DFT results

formula	space group	system	method	work function Φ [eV]
MoSiC2	P3m1	(11-20) surface, 6.2 Å film	GGA-PBE	4.53